Calculated properties

| Formula | Space group | Theory | Wire grid polarizer contrast ratio at 248 nm [dB] | WGP transmittance at 248 nm [%] |
|---|---|---|---|---|
| orthorhombic BaCaPb | Pnma | Meep, on r2SCAN+rVV10 with the gap of HSE06 | 15.2 | 40 |
| triclinic Cu23Ag17 | P1 | Meep, on r2SCAN | 15.6 | 40 |
| Ca5Sn2As6 | Pbam | Meep, on r2SCAN with the gap of HSE06 | 33.5 | 45 |
| YAuSi | P63/mmc | Meep, on r2SCAN | 32.9 | 45 |
| rhombohedral Sn3Te4 | R-3m | Meep, on r2SCAN | 15.1 | 41 |
| inverse perovskite Ba3PbO | - | Meep, on r2SCAN+rVV10 | 15.7 | 40 |
| monoclinic CuRuO4 | P2/c | Meep, on r2SCAN | 19.0 | 46 |
| monoclinic Na3Cu2FeO6 | C2/m | Meep, on r2SCAN+U with the gap of HSE06 | 14.0 | 42 |
| NiSeO4 | Cmcm | Meep, on r2SCAN+U with the gap of HSE06 | 0.4 | 99 |
| monoclinic Sc6Ir2O | P21/c | Meep, on r2SCAN | 26.2 | 47 |
| B2 TiAl | Pm-3m | Meep, on r2SCAN | 18.6 | 46 |
| tetragonal HfSiAs | P4/nmm | Meep, on r2SCAN | 37.2 | 44 |